First-principles data

| compound | system | theory | remark | XPS chemical shift of Co 2p3/2 from the substrate component [eV] |
|---|---|---|---|---|
| pristine cobalt (0001) substrate | surface Co atom (bonded to 9 Co, and to 2 C and Co of the adsorbate; 0.2 Å above the adsorbate-free surface's top heavy atom; one of 2 alike) beside intact adsorbed CoCp2, surface coverage 1.19 nm⁻² | RPBE ΔSCF on r2SCAN+rVV10 geometries | its lab check passed, but had no case like this; partly dissociated, with a bond stretched by over 18%; at best metastable, as a reacted form is lower; about the mean of a spin-split line | -0.14 |